Simulation summary

Ag2Cs2Cl (P4/mmm) by r²SCAN, for the best-conducting or the mean polarisation -> energy of the lowest plasmon for the best-conducting or the mean polarisation 2.97 eV
AlCaSi (I41md) by r²SCAN, for the best-conducting or the mean polarisation (remark: above a zero of ε1 at 1.00 eV that is too damped to count) -> energy of the lowest plasmon for the best-conducting or the mean polarisation 14.09 eV
NiMgSb (Pnma) by r²SCAN, for the best-conducting or the mean polarisation -> energy of the lowest plasmon for the best-conducting or the mean polarisation 15.76 eV
OsAgO3 (Fd-3m), wavelength: 555, thickness: 200 by PBEsol, for the best-conducting or the mean polarisation -> energy of the lowest plasmon for the best-conducting or the mean polarisation 1.86 eV
Li2PtSb (F-43m), wavelength: 800, thickness: 10 by PBEsol, for the best-conducting or the mean polarisation -> energy of the lowest plasmon for the best-conducting or the mean polarisation 1.98 eV
GaCa3N (Pm-3m) by r²SCAN, for the best-conducting or the mean polarisation (remark: above a zero of ε1 at 1.50 eV that is too damped to count) -> energy of the lowest plasmon for the best-conducting or the mean polarisation 7.02 eV
A15 Nb3Te by r²SCAN+rVV10, for the best-conducting or the mean polarisation -> energy of the lowest plasmon for the best-conducting or the mean polarisation 20.68 eV
Zn3Ni2Y (P6/mmm), wavelength: 633, thickness: 10 by PBEsol, for the best-conducting or the mean polarisation -> energy of the lowest plasmon for the best-conducting or the mean polarisation 13.08 eV
RuWTa2 (Fm-3m) by r²SCAN, for the best-conducting or the mean polarisation -> energy of the lowest plasmon for the best-conducting or the mean polarisation 15.90 eV
ThCa2S3 (P-3m1) by r²SCAN, for the best-conducting or the mean polarisation (remark: above a zero of ε1 at 1.88 eV that is too damped to count) -> energy of the lowest plasmon for the best-conducting or the mean polarisation 11.91 eV
Zn2YGe2 (I4/mmm) by r²SCAN, for the best-conducting or the mean polarisation -> energy of the lowest plasmon for the best-conducting or the mean polarisation 14.85 eV
MgCaC6P (P3m1), wavelength: 633, thickness: 10 by r²SCAN, for the best-conducting or the mean polarisation -> energy of the lowest plasmon for the best-conducting or the mean polarisation 1.90 eV
RhBaSi3 (I4mm) by r²SCAN, for the best-conducting or the mean polarisation -> energy of the lowest plasmon for the best-conducting or the mean polarisation 14.64 eV
BaI2F (P4/nmm) by r²SCAN, for the best-conducting or the mean polarisation -> energy of the lowest plasmon for the best-conducting or the mean polarisation 2.64 eV
Hg3I (P-62m) by r²SCAN+rVV10, for the best-conducting or the mean polarisation (remark: above a zero of ε1 at 4.26 eV that is too damped to count) -> energy of the lowest plasmon for the best-conducting or the mean polarisation 5.77 eV
RhTaP (Pnma) by r²SCAN, for the best-conducting or the mean polarisation -> energy of the lowest plasmon for the best-conducting or the mean polarisation 23.89 eV